crystal & symmetry & method & CBM effective mass [m0] \\
\hline
Fr2BaNb2O7 & C2/m, monoclinic & r²SCAN & 0.85 \\